Computed values

C₁₈H₂₆N₂O₁₀P₂ (P1̄, no. 2) / r²SCAN+rVV10 / electron mass (at 15° from [1−10]) 2.3 m_e / electron mass (at 11° from [101]) 4.5 m_e / electron mass (at 19° from [11−1]) 5.2 m_e
SnS (I4/m) / r²SCAN+rVV10 / electron mass (in the ab plane) 0.63 m_e / electron mass (along c) 0.62 m_e; vs experiment: SnS (Pnma): electron mass = 0.45 m_e (density-of-states, approximate); SnS (orthorhombic, Pnma): electron mass = 0.45 m_e (density-of-states)
KLi(NH₂)₂ (Pnma, no. 62) / r²SCAN+rVV10 / electron mass (along b) 0.48 m_e / electron mass (along c) 0.52 m_e / electron mass (along a) 0.56 m_e
Cs₃La₂PuS₆ (C2/m, no. 12) / r²SCAN+rVV10 / electron mass (at 4° from the normal to the bc plane) 19 m_e / electron mass (along b) 29 m_e
C₁₀H₁₈N₂O₇ (Pc, no. 7) / r²SCAN+rVV10 / electron mass (along c) 7.6 m_e / electron mass (along b) 22 m_e
Zr₁₅VO₃₂ (P1, no. 1) / r²SCAN+U / electron mass (along a) 13 m_e
C₂₆H₃₂N₈O₆S₂ (P1̄, no. 2) / r²SCAN+rVV10 / electron mass (at 3° from [110]) 6.9 m_e
AgIrS₂ (P2/c, no. 13) / r2SCAN / electron mass (at 19° from c) 0.28 m_e / electron mass (at 19° from the normal to the bc plane) 0.35 m_e / electron mass (along b) 0.46 m_e
Mg(XeF₂)₂(AsF₆)₂ (Pbam, no. 55) / r²SCAN+rVV10 / electron mass (along a) 2.9 m_e / electron mass (along b) 6.2 m_e / electron mass (along c) 11 m_e
Rb₂K₂HgSb₂ (R3̄m, no. 166) / r²SCAN+rVV10 / electron mass (in the ab plane) 0.33 m_e / electron mass (along c) 0.20 m_e
RbK3Au2Bi2 (Pm) / r²SCAN+rVV10 / electron mass (along b) 0.20 m_e / electron mass (at 8° from the normal to the bc plane) 0.60 m_e / electron mass (at 8° from c) 0.68 m_e
C₁₄H₁₂CoN₄O₂ (C2/c, no. 15) / r²SCAN+rVV10 / electron mass (along b) 4.4 m_e
K₂AgAuF₆ (I4/mmm, no. 139) / r2SCAN / electron mass (in the ab plane) 0.41 m_e
Li₂ZrTiRh₂Sn₂ (P4̄m2, no. 115) / r2SCAN / electron mass (in the ab plane) 2.5 m_e / electron mass (along c) 1.8 m_e
C24H26Cl14N4Si (C2/m) / r²SCAN+rVV10 / electron mass (along b) 13 m_e / electron mass (at 20° from the normal to the bc plane) 13 m_e / electron mass (at 20° from c) 44 m_e
Ba₃MoO₆ (C2/m, no. 12) / r2SCAN / electron mass (along b) 0.67 m_e / electron mass (at 20° from c) 0.89 m_e / electron mass (at 20° from the normal to the bc plane) 1.9 m_e